{"formula": "cubic tantalum oxide (TaO2)", "sg": "Fm-3m", "case": "under 6 GPa", "xc": "WC", "remark": "doubtful: it includes the strain energy of another functional's geometry", "relative enthalpy ΔH (vs. rutile phase) [meV atom⁻¹]": 188.1}
{"formula": "cubic zinc fluoride (ZnF2)", "sg": "Fm-3m", "case": "under 2.5 GPa", "xc": "PBE", "remark": "doubtful: it includes the strain energy of another functional's geometry", "relative enthalpy ΔH (vs. rutile phase) [meV atom⁻¹]": 122.1}